CH2CC(O)O* + O* -> CHCC(O)O* + OH* on Ir (100) was studied in RPBE//rev-vdW-DF2 (remark: not checked against measurements), where its reaction energy with each species adsorbed separately equals -0.22 eV. the loss of one H atom from adsorbed CHC(CF3)O to the Rh(100) surface, leaving CC(CF3)O* and H* was studied in RPBE//rev-vdW-DF2 (remark: not checked against measurements), where its reaction energy with each species adsorbed separately equals 0.16 eV.